First-principles data

(110) orthorhombic Co₂PtPd surface (Pmmm), slab thickness = 6.5 Å by PBE -> net spin moment 1.19 μB/atom
(100) orthorhombic CrSnO₄ surface (Cmmm), slab thickness = 13.0 Å by PBEsol -> net spin moment 0.33 μB/atom
(001) monoclinic FeMoSi₂ surface (P2₁), slab thickness = 14.0 Å by PBE -> net spin moment 0.33 μB/atom
CdCl2-type nickel(II) iodide, ultrathin sheet, 4L by PBE+D3(BJ) (remark: not the ground state) -> net spin moment 0.67 μB/atom
rhombohedral iron platinum (R-3m) by PBEsol -> net spin moment 1.57 μB/atom [measured: FePt (L1_0, P4/mmm): saturation moment per atom 1.7 μB (approximate value, magnetometry)]
Mn2P2As3Br2Cl (Cm) by vdW-DF-cx -> net spin moment 0.87 μB/atom
(110) orthorhombic Fe₂PtPd surface (Pmmm), slab thickness = 8.7 Å by PBE -> net spin moment 1.67 μB/atom
(10-10) hexagonal iron palladium surface (P6₃/mmc), slab thickness = 9.3 Å by LDA -> net spin moment 1.61 μB/atom
(010) orthorhombic cobalt ditelluride surface, slab thickness = 15.7 Å by PBE (remark: doubtful) -> net spin moment 0.00 μB/atom
tetragonal Sr₂TiRuO₆ (P4/mmm) by PBEsol -> net spin moment 0.01 μB/atom
manganese ditelluride, (001) thin film, film thickness ~8 Å by LDA -> net spin moment 1.02 μB/atom
trigonal MnFeTe₂ (P-3m1) by LDA -> net spin moment 1.20 μB/atom
HfZrVSe6, sheet by PBEsol -> net spin moment 0.13 μB/atom
VCo2Sn (Fm-3m), (110) surface, 4.3 Å film by RPBE (remark: doubtful) -> net spin moment 0.09 μB/atom
rhodium metal, (110) thin film, roughly 8 Å in thickness, outermost Rh sites occupied by Fe by PBEsol -> net spin moment 1.20 μB/atom
rhombohedral CuScAsCl (R3m), ultrathin sheet, 1 layer thick by LDA -> net spin moment 0.00 μB/atom